Simulation summary

Formula & Case & Theory & Remark & Number of mobile carriers per dopant in the bands of the host \\
\hline
W-doped α-Ga$_2$O$_3$ (space group R-3c), 1.56% W on the Ga sublattice, 6.5×10²⁰ cm⁻³ & non-SOC calculation, ordered array of neutral impurities, host at its undoped r2SCAN lattice constants & LAK on r2SCAN geometries & not checked against measurements; one dopant per cell can't show mixed charge states & 0.00 \\